{"compound": "Ga3PdBa3", "space_group": "Cmcm", "method": "r2SCAN", "⟨ε2^inter⟩ (800–2500 nm)": 25}
{"compound": "Al4GaBa2Ge3", "space_group": "P-4m2", "method": "r2SCAN", "⟨ε2^inter⟩ (800–2500 nm)": 25}
{"compound": "Au2AgRhLa4", "space_group": "R-3m", "method": "r2SCAN", "⟨ε2^inter⟩ (800–2500 nm)": 23}
{"compound": "MgTi2W", "space_group": "P4/mmm", "method": "r2SCAN", "⟨ε2^inter⟩ (800–2500 nm)": 33}
{"compound": "Pt4ZnSi3", "space_group": "Pm", "method": "r2SCAN", "⟨ε2^inter⟩ (800–2500 nm)": 12}
{"compound": "Fe2YB2C", "space_group": "I4/mmm", "method": "r2SCAN", "⟨ε2^inter⟩ (800–2500 nm)": 32}
{"compound": "AlCr", "space_group": "P4/nmm", "method": "r2SCAN", "⟨ε2^inter⟩ (800–2500 nm)": 14}
{"compound": "Al2AuPt9", "space_group": "P4/mmm", "method": "r2SCAN", "⟨ε2^inter⟩ (800–2500 nm)": 46}